Q: What does r2SCAN give for Y2NbB6 in P6/mmm?
A: The electrons per atom (filled shells, Y 4d) is 2.1, the band centre from the Fermi level (filled shells, Y 4d) is -3.37 eV, the electrons per atom (filled shells, Nb 4d) is 3.9, the band centre from the Fermi level (filled shells, Nb 4d) is -2.73 eV, the electrons per atom (filled shells, B 2p) is 2.4 and the band centre from the Fermi level (filled shells, B 2p) is -3.81 eV.

Task: estimate the r2SCAN result for Sr3PaO6 in R-3.
Answer: states at the Fermi level per eV per atom of its element (Sr 4d) 0.081, states at the Fermi level per eV per atom of its element (Pa 6d) 0.004, states at the Fermi level per eV per atom of its element (Pa 5f) 0.28 and states at the Fermi level per eV per atom of its element (O 2p) 0.57